First-principles data

r²SCAN on r²SCAN+rVV10 geometries gives a C atom (in C3H6O2; bonded to 2 H and 2 C) of reacted EtCOOH (turned into C4H9O2 (with CH3 from the slab, on Si)) on SiO2 (amorphous, Si-CH3 coverage 4.1 nm⁻²) (adsorbed at a surface density of 0.69 × 10¹⁴ per cm²) (remark: one small patch, and a learned potential made the glass; other products may be lower) a Bader charge on C in the ground state of 0.03 e, a final-state Bader charge of C, including the core-hole charge of -1.06 e and a screening electrons gained by the adsorbate with the core hole (Bader count, which overstates charge transfer) of 0.22.